- XeF2 adsorbed on bare Al(111), coverage 0.91 per nm², reacted: split into Xe (unbound) and 2 × F (on Al), 2 Xe-F bonds opened: r²SCAN+rVV10 (remark: some Bader basins are ill defined) q_Bader(adsorbate), summed over its original atoms -1.82 e